Computed values

trigonal ordered AlSb<sub>0.5</sub>As<sub>0.5</sub> (P-3m1), superlattice, 2/2 stacking / HSE / density of states within about 0.4 eV of the Fermi level 0.268 states/eV per atom
trigonal GaAlCu<sub>3</sub>NiHf<sub>2</sub> (P3m1), superlattice, 1/1 stacking / OFR2 / density of states within about 0.4 eV of the Fermi level 0.447 states/eV per atom
tetragonal ordered Mg<sub>0.5</sub>Cd<sub>0.5</sub>Te (P4/mmm), superlattice, 1/1 stacking / TPSS / density of states within about 0.4 eV of the Fermi level 0.319 states/eV per atom
HfTiIr (Imma) / GAM / density of states within about 0.4 eV of the Fermi level 0.765 states/eV per atom
orthorhombic Ru<sub>3</sub>Co<sub>3</sub>Mo<sub>4</sub>Nb<sub>2</sub> (Pmm2), superlattice, 2/2 stacking / SOGGA11 / density of states within about 0.4 eV of the Fermi level 1.097 states/eV per atom / spin polarisation near the Fermi level -0.67 % / largest spin moment on one atom 0.203 μB
tetragonal SnIn (P4/nmm), superlattice, 2/2 stacking / DFT-LDA / density of states within about 0.4 eV of the Fermi level 0.486 states/eV per atom
Co2PtPdCuSi (P-4m2), 4 + 4 superlattice / r²SCAN / density of states within about 0.4 eV of the Fermi level 0.606 states/eV per atom / spin polarisation near the Fermi level -38.75 % / largest spin moment on one atom 2.228 μB
monoclinic SnPt<sub>4</sub>Sr<sub>2</sub>GeSi<sub>2</sub> (P2<sub>1</sub>/m), superlattice, 2/2 stacking / WC (remark: doubtful: the cells may differ in a second way, such as a distortion that only some of them made, so their differences needn't come from the stated change) / density of states within about 0.4 eV of the Fermi level 0.429 states/eV per atom
rock salt mercuric selenide / SCAN / density of states within about 0.4 eV of the Fermi level 0.447 states/eV per atom
tetragonal Mg<sub>2</sub>SrBaSi<sub>2</sub> (P4mm) / GGA-PBEsol / density of states within about 0.4 eV of the Fermi level 0.167 states/eV per atom
IrCd4 (Ccce) / r²SCAN / density of states within about 0.4 eV of the Fermi level 0.420 states/eV per atom
orthorhombic VTiB<sub>2</sub> (Amm2), superlattice, 3/3 stacking / r²SCAN / density of states within about 0.4 eV of the Fermi level 0.442 states/eV per atom
rhombohedral niobium disulphide (NbS<sub>2</sub>) (R3m) / rVV10 / density of states within about 0.4 eV of the Fermi level 0.611 states/eV per atom
triclinic Zn<sub>2</sub>SnPbPBi<sub>2</sub>Sb (P1), superlattice, 1/1 stacking / GGA-PBEsol / density of states within about 0.4 eV of the Fermi level 0.182 states/eV per atom
trigonal InAuAg<sub>2</sub> (P3m1) / TPSS / density of states within about 0.4 eV of the Fermi level 0.246 states/eV per atom
tetragonal Pd<sub>2</sub>CaSiP (I4mm) / HSE / density of states within about 0.4 eV of the Fermi level 0.324 states/eV per atom